DFT results

With GGA-PBEsol, we obtain for TiSiO4 [C2] (+2% biaxial strain in the (010) plane) a total energy per atom referenced to zero strain of 1.730 meV per atom and a mean in-plane stress (negative in compression) of 1.120 GPa.